First-principles data

[PBE0-D3(BJ)] gaseous Al(Me-amd)Cl2, Me-amd: N,N'-dimethylacetamidinate: dipole moment (magnitude) = 6.61 D, ε_HOMO = -6.85 eV, calculated ε_LUMO − ε_HOMO = 6.26 eV, zero-point correction = 355.8 kJ/mol, standard-state entropy at 298 K = 465 J/(mol K)
[PBE0-D3(BJ)] gaseous Co(nacnac)2, nacnac: N,N'-dimethyl-2,4-pentanediiminato: total dipole moment = 0.00 D, ε_HOMO = -4.90 eV, calculated energy difference between the LUMO and the HOMO = 4.64 eV, ZPE correction to the electronic energy = 1017.3 kJ/mol, S° at T = 298 K = 663 J/(mol K), strongest IR band position (harmonic) = 1543 1/cm
[scalar-relativistic r2SCAN] Na + Xe system (two neutral atoms in free space), most stable electronic state found, plus sign indicates excess positive charge on the Xe side: dipole moment μ at an interatomic distance of 0.2 Å = 3.38 D, dipole moment μ at an interatomic distance of 0.25 Å = 1.71 D, dipole moment μ at an interatomic distance of 0.3 Å = 1.35 D, dipole moment μ at an interatomic distance of 0.4 Å = -1.70 D, dipole moment μ at an interatomic distance of 0.45 Å = -1.22 D, dipole moment μ at an interatomic distance of 0.5 Å = -0.31 D
[scalar-relativistic r2SCAN] Ti + Rh system (two neutral atoms in free space), most stable electronic state found, plus sign indicates excess positive charge on the Rh side: dipole moment μ at an interatomic distance of 1.2 Å = -2.98 D, dipole moment μ at an interatomic distance of 1.3 Å = -1.45 D, dipole moment μ at an interatomic distance of 1.4 Å = -1.82 D, dipole moment μ at an interatomic distance of 1.5 Å = -1.94 D, dipole moment μ at an interatomic distance of 1.6 Å = -1.88 D, dipole moment μ at an interatomic distance of 1.8 Å = -1.78 D
[PBE0-D3(BJ)] gaseous InMe2F: total dipole moment = 3.74 D, ε_HOMO = -7.77 eV, calculated energy difference between the LUMO and the HOMO = 6.73 eV, ZPE correction to the electronic energy = 190.4 kJ/mol, S° at T = 298 K = 365 J/(mol K), strongest IR band position (harmonic) = 546 1/cm
[ωB97M-V without VV10//ωB97X-D3(BJ)] gaseous ZnMe(GeH3), name: (germyl)(methyl)zinc: permanent electric dipole moment = 1.14 D
[PBE0-D3(BJ)] gaseous Pt(C5Me5)Me3: total dipole moment = 3.04 D, ε_HOMO = -5.77 eV, calculated energy difference between the LUMO and the HOMO = 5.43 eV, ZPE correction to the electronic energy = 873.1 kJ/mol, S° at T = 298 K = 613 J/(mol K), strongest IR band position (harmonic) = 3028 1/cm
[scalar-relativistic r2SCAN] Mg + Bi system (two neutral atoms in free space), most stable electronic state found, plus sign indicates excess positive charge on the Bi side: dipole moment μ at an interatomic distance of 0.25 Å = 0.30 D, dipole moment μ at an interatomic distance of 0.3 Å = 1.73 D, dipole moment μ at an interatomic distance of 0.35 Å = 2.70 D, dipole moment μ at an interatomic distance of 0.4 Å = 1.68 D, dipole moment μ at an interatomic distance of 0.45 Å = -0.62 D, dipole moment μ at an interatomic distance of 0.5 Å = -1.29 D